When an O atom (bonded to 2 In and 2 Zn; 3.43 Å from the defect) at an O vacancy holding two H (charge +2; as one H on metal and a hydroxyl; the missing O was bonded to 1 In and 2 Zn; nearest metals Zn at 1.9 Å, Zn at 2.0 Å, In at 2.2 Å, Zn at 2.7 Å and Zn at 3.1 Å) in amorphous InGaZnO_x (In/Ga/Zn molar ratio 5/1/6) is calculated with HSE06 on r2SCAN geometries (remark: such values missed their lab check; a learned potential made the glass), the quadrupole coupling C_Q of ¹⁷O is -3.08 MHz.
We ran ωB97X-D3(BJ) on the gas-phase formation of ZrHF3 and SiHCl2F from ZrF4 and SiH2Cl2 via ligand exchange and found that its transition-state entropy at 298 K and 1 bar (relative to the separated reactants, singlet path, step 2 of 2) is -160.9 J/(mol K) and its zero-point contribution to the transition-state enthalpy (relative to the separated reactants, singlet path, step 2 of 2) is 1.3 kJ/mol.
We ran r²SCAN on a Re(Al) center in wurtzite aluminum nitride (P6_3mc, no. 186) (M_tot = 4 μ_B at q = 0, M_tot = 5 μ_B at q = -1, metastable state at q = 0) (remark: such barriers missed their lab check, and real ones can be far lower) and found that its classical capture barrier from the configuration-coordinate curves (electron capture at charge 0) is 0.10 eV, its Marcus capture barrier (electron capture at charge 0) is 0.07 eV and its Marcus capture barrier (hole capture at charge -1) is 1.84 eV.
When a SnS-type SnGeSSe monolayer with Ge and Se on top and Sn and S on the bottom (in a form that is relaxed from a start with the two planes slid opposite ways, and the metals close together between the chalcogens, on the polar form's lattice) is calculated with r2SCAN+rVV10 (remark: not checked against measurements), the energy relative to the polar form is 96.81 meV per 4-atom cell.